| Compound | Case | Theory | Remark | Occupied defect Kohn–Sham eigenvalue relative to the CBM, charge 0 [eV] |
|---|---|---|---|---|
| an O vacancy in amorphous InGaZnO4 | mean over 5 sites with 1 In + 1 Ga + 2 Zn around the O site | HSE06 hybrid DFT | a learned potential made the glass; probably too shallow; leaves out levels buried in the valence band; some of its traps are shallow in r2SCAN, and may ionise in a larger cell | -1.28 |